Simulation summary

Formula	Space group	Theory	m$_h$* (6° from a) [m₀]	Hole effective mass along b [m₀]
C5H14AsNO4	P21	r²SCAN+rVV10	10	29